DFT results

Compound & Symmetry & Theory & Remark & Enthalpy of mixing ΔH_mix from the Pnma end members BaCl2 and BaI2 [meV/atom] \\
\hline
monoclinic Ba4I5Cl3 & Pm & DFT-LDA & doubtful: the cell and its end members may not have kept one structure & 5.458 \\